Calculated properties

Task: estimate the r²SCAN result for trigonal GeHKSn (P3m1, trigonal).
Answer: crystal density 3.81 g/cc, E_hull (compound itself excluded from the hull) 1 meV atom⁻¹ and atomisation energy per atom 2.79 eV atom⁻¹

Task: estimate the r²SCAN result for 1T-Nb2CS2 (P-3m1).
Answer: crystal density 5.23 g/cc, E_hull (compound itself excluded from the hull) 35 meV atom⁻¹, atomisation energy per atom 6.31 eV atom⁻¹ and electronic DOS g(EF) 0.30 per eV per atom

Task: estimate the r²SCAN+rVV10 result for tetragonal CaCs₂SiTe₄ (I4̄2m, tetragonal).
Answer: crystal density 4.46 g/cc and atomisation energy per atom 3.38 eV atom⁻¹

Q: What does r²SCAN+rVV10 give for rhombohedral CdGaSbSe (R3m, rhombohedral)?
A: The crystal density is 5.59 g/cc, the E_hull (compound itself excluded from the hull) is 13 meV atom⁻¹ and the atomisation energy per atom is 2.92 eV atom⁻¹.

Task: estimate the r²SCAN result for orthorhombic BaO₅Ti₂ (Cmm2, orthorhombic).
Answer: crystal density 5.22 g/cc and atomisation energy per atom 6.52 eV atom⁻¹
Experiment gives BaO5Ti2 (monoclinic, C2) a density of 5.2 g/cm³ (single crystal).

Task: estimate the r²SCAN+D4 result for tetragonal Cd₂F₂O (I4̄2d, tetragonal).
Answer: crystal density 6.27 g/cc

Task: estimate the r²SCAN result for orthorhombic Ni₂SnThYb (Imm2, orthorhombic).
Answer: crystal density 10.38 g/cc, E_hull (compound itself excluded from the hull) 72 meV atom⁻¹, atomisation energy per atom 4.63 eV atom⁻¹ and electronic DOS g(EF) 0.68 per eV per atom

Q: What does r²SCAN give for ThCr2Si2-type As₂Rh₂Sr?
A: The crystal density is 7.39 g/cc, the E_hull (compound itself excluded from the hull) is -25 meV atom⁻¹, the atomisation energy per atom is 4.57 eV atom⁻¹ and the electronic DOS g(EF) is 0.63 per eV per atom.

Q: What does r²SCAN give for CaRuH3 (Pm-3m)?
A: The crystal density is 5.06 g/cc, the E_hull (compound itself excluded from the hull) is 144 meV atom⁻¹, the atomisation energy per atom is 3.58 eV atom⁻¹ and the electronic DOS g(EF) is 0.21 per eV per atom.

Q: What does r²SCAN give for rhombohedral As₈CuPt₃ (R3̄, rhombohedral)?
A: The crystal density is 9.58 g/cc, the E_hull (compound itself excluded from the hull) is 52 meV atom⁻¹, the atomisation energy per atom is 4.05 eV atom⁻¹ and the electronic DOS g(EF) is 0.31 per eV per atom.

Q: What does r²SCAN give for tetragonal B₄Li₂O₇ (I4₁cd, tetragonal)?
A: The crystal density is 2.41 g/cc, the E_hull (compound itself excluded from the hull) is 1 meV atom⁻¹ and the atomisation energy per atom is 6.27 eV atom⁻¹.
As measured, it has a density of 2.45 g/cm³ (single crystal).

Task: estimate the r²SCAN result for antifluorite Rb2O (Fm-3m).
Answer: crystal density 4.04 g/cc, E_hull (compound itself excluded from the hull) -142 meV atom⁻¹ and atomisation energy per atom 2.50 eV atom⁻¹
When it is measured, the density is 4 g/cm³ (cubic, 298 K) and the cohesive energy is 2.56 eV per atom (atomization enthalpy at 298 K, from measured heats, thermochemical cycle).

Q: What does r²SCAN give for Na3Cu3As2 (R-3m)?
A: The crystal density is 4.40 g/cc, the E_hull (compound itself excluded from the hull) is -12 meV atom⁻¹ and the atomisation energy per atom is 2.96 eV atom⁻¹.

Q: What does PBEsol give for orthorhombic ordered Ga₀.₂Al₀.₈ (Cmcm, orthorhombic)?
A: The crystal density is 3.58 g/cc and the electronic DOS g(EF) is 0.39 per eV per atom.

Q: What does r²SCAN+rVV10 give for hexagonal B₂LuRh₃ (P6/mmm, hexagonal)?
A: The crystal density is 10.96 g/cc, the atomisation energy per atom is 6.54 eV atom⁻¹ and the electronic DOS g(EF) is 0.354 per eV per atom.

Q: What does r²SCAN+D4 give for cubic CCl₄ (I4̄3m, cubic)?
A: The crystal density is 1.84 g/cc.

Q: What does r²SCAN+rVV10 give for Sc2Ta4O2Se11 (P-3m1)?
A: The crystal density is 7.52 g/cc, the E_hull (compound itself excluded from the hull) is 173 meV atom⁻¹, the atomisation energy per atom is 5.38 eV atom⁻¹ and the electronic DOS g(EF) is 0.26 per eV per atom.

Task: estimate the r²SCAN result for tetragonal PdTl₂ (I4/mcm, tetragonal).
Answer: crystal density 12.54 g/cc and electronic DOS g(EF) 0.39 per eV per atom

Task: estimate the r²SCAN+rVV10 result for triclinic O₂₁S₆Sb₂ (P1̄, triclinic).
Answer: crystal density 3.35 g/cc, E_hull (compound itself excluded from the hull) -11 meV atom⁻¹ and atomisation energy per atom 4.23 eV atom⁻¹

Q: What does r²SCAN+rVV10 give for LiGaSe2 (I-42d)?
A: The crystal density is 4.24 g/cc, the E_hull (compound itself excluded from the hull) is -75 meV atom⁻¹ and the atomisation energy per atom is 3.56 eV atom⁻¹.
Experiment gives LiGaSe2 (Pna21) a density of 4.24 g/cm³ (single crystal, calculated from X-ray cell).

Q: What does r²SCAN+rVV10 give for rhombohedral HNaS (R3m, rhombohedral)?
A: The crystal density is 1.89 g/cc, the E_hull (compound itself excluded from the hull) is -94 meV atom⁻¹ and the atomisation energy per atom is 3.00 eV atom⁻¹.
Experiment gives HNaS (R-3m) a density of 1.79 g/cm³ (298 K).

Task: estimate the r²SCAN+rVV10 result for rhombohedral NaPSn (R3m, rhombohedral).
Answer: crystal density 3.73 g/cc, E_hull (compound itself excluded from the hull) 26 meV atom⁻¹ and atomisation energy per atom 3.08 eV atom⁻¹

Q: What does r²SCAN give for LiNiSb (P-43m)?
A: The crystal density is 6.06 g/cc, the atomisation energy per atom is 3.33 eV atom⁻¹ and the electronic DOS g(EF) is 0.521 per eV per atom.

Task: estimate the r²SCAN result for cubic CdCu₂Zr (Fm3̄m, cubic).
Answer: crystal density 8.58 g/cc, E_hull (compound itself excluded from the hull) 1 meV atom⁻¹, atomisation energy per atom 3.81 eV atom⁻¹ and electronic DOS g(EF) 0.34 per eV per atom

Q: What does r²SCAN+rVV10 give for tetragonal Cl₆Cs₂Mo (I4/mmm, tetragonal)?
A: The crystal density is 3.61 g/cc, the E_hull (compound itself excluded from the hull) is -69 meV atom⁻¹ and the atomisation energy per atom is 3.55 eV atom⁻¹.

Task: estimate the r²SCAN+rVV10 result for rhombohedral ordered Na₂.₅Li₀.₅Bi (R3̄m, rhombohedral).
Answer: crystal density 4.28 g/cc, E_hull (compound itself excluded from the hull) 62 meV atom⁻¹ and atomisation energy per atom 2.01 eV atom⁻¹

Q: What does r²SCAN give for rhombohedral AlCaIr₂ (R3̄m, rhombohedral)?
A: The crystal density is 10.78 g/cc, the E_hull (compound itself excluded from the hull) is 48 meV atom⁻¹, the atomisation energy per atom is 5.70 eV atom⁻¹ and the electronic DOS g(EF) is 0.62 per eV per atom.

Task: estimate the r²SCAN result for Ce3Nd2O9 (I-4m2).
Answer: crystal density 6.79 g/cc and E_hull (compound itself excluded from the hull) 57 meV atom⁻¹

Task: estimate the PBEsol result for orthorhombic Al₅Pt₃Si (Imm2, orthorhombic).
Answer: crystal density 8.23 g/cc and electronic DOS g(EF) 0.38 per eV per atom

Q: What does r²SCAN give for Co3AuN (Pm-3m)?
A: The crystal density is 11.51 g/cc, the E_hull (compound itself excluded from the hull) is 23 meV atom⁻¹, the atomisation energy per atom is 4.46 eV atom⁻¹ and the electronic DOS g(EF) is 0.36 per eV per atom.

Q: What does r²SCAN+rVV10 give for Cs2Cd2BiSb (Pmm2)?
A: The crystal density is 5.55 g/cc, the E_hull (compound itself excluded from the hull) is 28 meV atom⁻¹ and the atomisation energy per atom is 2.06 eV atom⁻¹.

Task: estimate the r²SCAN result for hexagonal LuNiP (P6̄m2, hexagonal).
Answer: crystal density 9.18 g/cc, E_hull (compound itself excluded from the hull) -72 meV atom⁻¹, atomisation energy per atom 5.42 eV atom⁻¹ and electronic DOS g(EF) 0.41 per eV per atom